Computed values

We ran LDA+U on the point defect Cl_O in Ba2Mn2As2O (#12) (1 in every 4 substituted) (remark: doubtful) and found that its net magnetic moment of the simulation cell (spin only) is 0.000 μ_B and its highest spin magnetic moment among all atomic sites is 4.489 μ_B. When the point defect Mo_Bi in GeBi2Te4 (#166) (1 in every 8 substituted) is calculated with rVV10, the net magnetic moment of the simulation cell (spin only) is 3 μ_B and the highest spin magnetic moment among all atomic sites is 2.297 μ_B.